When bis(2,4-dimethylpentadienyl)ruthenium adsorbed on a full inhibitor layer of (dimethylamino)trimethylsilane (bound by SiMe3(NMe2) + H* → SiC3H9* + C2H7N; 0.7 per nm²) on model SiOCH: methylated a-SiO2, 2.8 Si-CH3 nm⁻², 1.4 OH nm⁻² (1.45 nm² cell, gas at 10 Pa) is calculated with transition-state theory on rev-vdW-DF2//r²SCAN+rVV10 (remark: not checked against measurements; one patch of a glass that a learned potential made; the slab may have a lower form; with estimated vibrations), the common logarithm of the fraction of sites occupied by the intact molecule at equilibrium at 250 °C, disregarding reactions is -10.0.

When H2O adsorbed on a full inhibitor layer of (dimethylamino)trimethylsilane (bound by SiMe3(NMe2) + H* → SiC3H9* + C2H7N; 2.0 per nm²) on β-Si3N4(0001) slab carrying 6.0 OH and 6.0 NH surface groups per nm² (1.50 nm² cell, gas at 10 Pa) is calculated with transition-state theory on rev-vdW-DF2//r²SCAN+rVV10 (remark: r2SCAN+rVV10 missed its lab check on layers' densities and losses; the slab has a lower form), the common logarithm of the fraction of sites occupied by the intact molecule at equilibrium at 250 °C, disregarding reactions is -9.1.

When tetrakis(ethylmethylamido)hafnium adsorbed on a full inhibitor layer of butylphosphonic acid (bound by BuPO3H2 → PC4H10O3* + ½ H2; 5.4 per nm²) on bare W(110) (1.48 nm² cell, gas at 10 Pa) is calculated with transition-state theory on optB88-vdW//r²SCAN+rVV10 (remark: not checked against measurements; with estimated vibrations), the common logarithm of the fraction of sites occupied by the intact molecule at equilibrium at 250 °C, disregarding reactions is -7.9.

We ran transition-state theory on optB88-vdW//r²SCAN+rVV10 on (1-ethyl-1,4-cyclohexadiene)(ethylbenzene)ruthenium adsorbed on a full inhibitor layer of butylphosphonic acid (bound by BuPO3H2 → PC4H10O3* + ½ H2; 5.7 per nm²) on Ru (0001), bare (1.57 nm² cell, gas at 10 Pa) (remark: not checked against measurements; crowded by its periodic images; the reference layer relaxed to a lower form; with estimated vibrations) and found that its common logarithm of the fraction of sites occupied by the intact molecule at equilibrium at 250 °C, disregarding reactions is -6.1.

We ran transition-state theory on HSE06-D3(BJ)//r²SCAN+rVV10 on MoO2Cl2 adsorbed on a full inhibitor layer of bis(dimethylamino)dimethylsilane (bound by SiMe2(NMe2)2 + H* → SiC4H12N* + C2H7N; 1.8 per nm²), less one molecule per cell, on amorphous Al2O3 with 7.2 OH per 100 Å² of surface (1.11 nm² cell, gas at 10 Pa) (remark: not checked against measurements; one patch of a glass that a learned potential made; the slab has a lower form; with estimated vibrations) and found that its common logarithm of the fraction of sites occupied by the intact molecule at equilibrium at 400 °C, disregarding reactions is -2.2.

We ran transition-state theory on r²SCAN+rVV10 on Mo(C6H6)2 adsorbed on a full inhibitor layer of acetylacetone (enol) (bound by Hacac → C5H7O2* + ½ H2; 3.4 per nm²), less one molecule per cell, on pristine TiN(100) (1.78 nm² cell, gas at 10 Pa) (remark: not checked against measurements; a structure isn't fully relaxed; its electronic state is in doubt; with estimated vibrations) and found that its common logarithm of the fraction of sites occupied by the intact molecule at equilibrium at 250 °C, disregarding reactions is -8.3.

We ran transition-state theory on rev-vdW-DF2//r²SCAN+rVV10 on (dimethylamino)trimethylsilane adsorbed on HfO2(-111) (monoclinic, chlorinated, terminal Cl 2.3/nm², bridging Cl 6.9/nm²) (1.31 nm² cell, gas at 10 Pa) (remark: not checked against measurements; includes the strain of a crowded layer) and found that its common logarithm of the fraction of sites occupied by the intact molecule at equilibrium at 250 °C, disregarding reactions is -9.6.

When (diethylamino)trimethylsilane adsorbed on bare Mo(110) (1.12 nm² cell, gas at 10 Pa) is calculated with transition-state theory on r²SCAN+rVV10, the common logarithm of the fraction of sites occupied by the intact molecule at equilibrium at 250 °C, disregarding reactions is -3.6.